Simulation summary

[r²SCAN+rVV10] CoGaSn2Sb3 (space group Pmmm): ΔE_f = 0.05 eV/atom
[r²SCAN+rVV10] La2Yb2Te5 (space group Cmcm): ΔE_f = -1.82 eV/atom
[r2SCAN] Ta₃VNi₈Ga₄ (space group Pm3̄m): incompressibility = 212 GPa
[r²SCAN+U] Sr₃MnAsF₅ (space group R3̄m): E(lowest collinear) − E(spin spiral) = 7.8 meV per magnetic atom, spin-spiral period = 13 angstrom, departure from collinearity between the closest mutually rotated neighbouring moments in the spiral = 61 deg, magnitude of the spin-spiral wave vector q = 283 ° per nm
[PBEsol] CrRu₄Ga₃(100) slab (space group I4/mmm): γ_surf = 2.15 J/m2
[r2SCAN] Zr₂TiO₆ (space group P2₁/c): ΔE_f = -3.56 eV/atom
[the RPA on formation and cohesion (on r²SCAN's orbitals)] cobalt pentlandite (Co₉S₈): cohesive energy E_coh from ACFDT-RPA = 3.91 eV/atom; vs observed: cohesive energy = 4.23 eV per atom
[r²SCAN+rVV10] VTe (space group R3̄m): maximum local magnetic moment = 2.59 μB, μ_0M = 0.00 T, ferromagnetic stabilization energy relative to the lowest competing magnetic order = -140.9 meV per magnetic atom
[r2SCAN] V₃Mn₂C₄ (space group P3̄m1): ΔE_f = -0.38 eV/atom
[r2SCAN] CoPd (space group P4/mmm): mean atomic volume = 13.1 A^3/atom
[r2SCAN] Cu₂HfO₃ (space group C2/c): ΔE_f = -1.97 eV/atom
[r²SCAN+DMFT at 600 K with a fixed double counting] Mn₆Si₂B (space group P6̄2m), double counting: fixed, kelvin: 600: percentage of magnetic-ion-derived states at the poorer edge of the DMFT gap E_g, reported as 0 if E_g is zero or set by a wide band = 0.00 %
[r²SCAN+U+rVV10] AuCrO₂ (space group R3̄m): computed minimum direct energy gap = 2.08 eV
[r2SCAN] YZnGaO₄ (space group P2₁/c): net spin moment = 0.00 μB/atom
[r2SCAN] Sc₄N (space group R3̄m): ΔE_f = -0.87 eV/atom
[r²SCAN+U] CdMn₃Ti₂O₈ (space group Imm2): formation energy with respect to competing phases = 37 meV atom⁻¹
[r2SCAN] Cs5AuSn4 (space group I-4), (112) surface: γ_surf = 0.20 J/m2
[r2SCAN] Co₂TiSi(021) slab (space group Pnma): γ_surf = 2.13 J/m2
[r2SCAN] Mg₃Rh₂H₁₂ (space group P3̄): ΔE_f = -0.29 eV/atom
[r²SCAN+rVV10] Ag₂MnSe₃S (space group P1): maximum local magnetic moment = 4.11 μB, μ_0M = 0.03 T, modulus of the electron spin polarization P(E_F) = 2 %, ferromagnetic stabilization energy relative to the lowest competing magnetic order = -191 meV per magnetic atom
[r²SCAN+U] Mn₂WF₇(100) slab (space group C2): γ_surf = 0.44 J/m2
[r2SCAN] TaFe₇C(001) slab (space group Cmmm): γ_surf = 2.29 J/m2
[r2SCAN] FrPtTlSb₂(100) slab (space group Cmcm): γ_surf = 0.15 J/m2
[r²SCAN+rVV10] Na2BiIO6 (space group R-3): net spin moment = 0.00 μB/atom